DFT results

wurtzite aluminum nitride [P63mc], H-for-N substitution, neutral, off-site H, vacancy–interstitial-like, defect concentration 1×10²⁰ cm⁻³, directionally averaged
functional: PBEsol (partly with r2SCAN force constants) + T-matrix and Boltzmann transport
remark: the same calculation in r2SCAN missed its lab check
lattice thermal conductivity at 200 K: 176 W/(m K)
lattice thermal conductivity at 400 K: 101 W/(m K)
lattice thermal conductivity at 600 K: 73.0 W/(m K)

rhombohedral indium gallium zinc oxide [R3m], Ca-for-In substitution, ordered cell, q = -1, no phonon-electron scattering, n_def = 1e20 cm⁻³, isotropic average
functional: r2SCAN + T-matrix and Boltzmann transport
remark: this method missed its lab check on dopants that give free carriers; the defect's scattering is probably a little low; the real, disordered material conducts heat much less well
lattice thermal conductivity at 200 K: 38.7 W/(m K)
lattice thermal conductivity at 400 K: 16.3 W/(m K)
lattice thermal conductivity at 600 K: 10.4 W/(m K)